{"compound": "TiIn7", "space_group": "Fm-3m", "method": "HSE06", "volume [A^3/atom]": 23.7}
{"compound": "RhCo6", "space_group": "C2/m", "system": "+1.5% biaxial strain in the (001) plane", "method": "PET-OMat-S (machine-learned potential)", "volume [A^3/atom]": 11.7}